We ran a mean-field microkinetic model on optB88-vdW//rev-vdW-DF2 (worse than guessing on published processes) on thermal ALD of TiSi2 on Si/Ti-terminated C54-TiSi2(131) (axes a < b < c) from Ti(CH3)2Cp2, then Si2Cl6, then H2 (doses: 10 Pa for 2 s then 100 Pa for 10 s then 100 Pa for 10 s, with 5 s purges) (remark: this model missed its lab check; the model has no sink for the precursor's carbon, so any that stays limits growth; no growth of TiSi2, with solid SiC favoured; that may be false, as this functional puts deposition too far uphill) and found that its net Si gain per ALD cycle at a substrate temperature of 200 °C is 0.00 atoms/nm² and its net Ti gain per ALD cycle at a substrate temperature of 200 °C is 0.00 atoms/nm².